We ran GGA-PBEsol on NdMo6Se8 [R-3] (remark: 4f levels left out) and found that its computed bandgap energy is 0.00 eV. Measurements on it find a band gap of 0 eV (Chevrel, a metal, no gap). We ran r²SCAN on Ta<sub>2</sub>Ba<sub>4</sub>O<sub>9</sub> [P6<sub>3</sub>/m] and found that its bulk elastic modulus is 83 GPa. We ran r²SCAN on AlHg<sub>2</sub>AgS<sub>4</sub> [I-4] and found that its net magnetization is 0.00 μ_B/atom. When In<sub>3</sub>LiP<sub>2</sub>S<sub>2</sub> [P-4m2] is calculated with r²SCAN, the mass density is 4.08 g/cm^3 and the atomization energy per atom is 3.43 eV/atom. When Al<sub>4</sub>SbAs<sub>3</sub> [P-43m] is calculated with r2SCAN+rVV10, the largest principal value of the r2SCAN BTE lattice thermal conductivity tensor at 300 K is 52.79 W m-1 K-1 and the increase in lattice thermal conductivity on isotopic purification at 300 K (dispersion-corrected r2SCAN) is 1.66 %. When Pd2SeS [P-4m2] is calculated with r²SCAN, the bulk elastic modulus is 99 GPa. We ran r2SCAN+rVV10 on chalcopyrite SnBeP<sub>2</sub> and found that its largest principal value of the r2SCAN BTE lattice thermal conductivity tensor at 300 K is 36.40 W m-1 K-1. We ran r²SCAN on SnZnCu<sub>2</sub>Te<sub>2</sub>Se<sub>2</sub> [C2] and found that its modulus of rigidity (G) is 25 GPa and its elastic modulus is 66 GPa.